Calculated properties

## GeSi3 (R3m), +2.4% biaxial strain in the (0001) plane, other dimensions held
GFN1-xTB (tight binding) results
strain energy per atom: 14.50 meV/atom
direction-averaged in-plane stress σip (positive for tension): 3.964 GPa

## cubic scandium oxide (Ia-3, #206)
PBEsol results
lowest ω_opt(Γ) (< 0 if imaginary): 158.8 cm^-1

## ordered In0.8Ga0.2Bi (R3m, #160), +0.75% biaxial strain in the (0001) plane
PBE results
computed energy band gap: 0.00 eV

## fluorite-type bismuth dioxide
PBEsol results
DOS within ~0.4 eV of EF: 0.568 states/eV per atom

## cubic Ba2BiTaO6 (Fm-3m), +0.5% biaxial strain in the (110) plane
PBEsol results
strain energy per atom: 0.448 meV/atom
direction-averaged in-plane stress σip (positive for tension): 1.060 GPa

## B6N5As (R32, #155)
LDA results
conduction-band effective mass: 0.73 m0

## rock-salt aluminum nitride
PBEsol results
conduction-band effective mass: 0.39 m0

## Cr3Pb (Pm-3n, #223)
r²SCAN results
remark: doubtful
DOS within ~0.2 eV of EF: 1.046 states/eV per atom